RPBE run on volume diffusion of S in fcc Cu (remark: the same calculation in r2SCAN missed its lab check) finished: Em of the substitutional S–Cu vacancy pair = 0.64 eV